1. interstitial O near the interface of amorphous Al2O3 on amorphous InGaZn4O7, 5.4 Å into the amorphous Al2O3 from interface 2, bonded to 1 O at charge +2, bonded to 4 Al at charge -2: DFT-r2SCAN (remark: one site in one model; shallow levels aren't counted; the defect moves or rebonds away from this site; its depth differs with its charge) stable charge with the Fermi level at the VBM of amorphous InGaZn4O7 0.00 e, stable charge with the Fermi level at the CBM of amorphous InGaZn4O7 -2 e
2. interstitial O near the interface of amorphous HfO2 on amorphous InGaZn4O7, 3.3 Å into the amorphous InGaZn4O7 from interface 1, bonded to 1 O + 2 Zn at charge 0, bonded to 1 Hf + 3 Zn at charge -2: TASK (remark: one site in one model; shallow levels aren't counted; includes a wider rearrangement of the stack; the defect moves or rebonds away from this site; its depth differs with its charge) stable charge with the Fermi level at the VBM of amorphous InGaZn4O7 0.00 e, stable charge with the Fermi level at the CBM of amorphous InGaZn4O7 -2 e